Computed values

MoO2F on O-precovered Mo(110) (10.7 O/nm²) (1.12 nm² of surface per periodic cell) was studied in rev-vdW-DF2 (remark: this method missed its lab check on clean surfaces; the layer rearranges into a higher form than its reference, and a lower one may exist; the layer has a lower arrangement that the search missed), where its chemisorption or physisorption energy (negative if bound) equals -4.03 eV and its change in E_ads with respect to the pristine surface (positive = less strongly bound) equals 1.28 eV.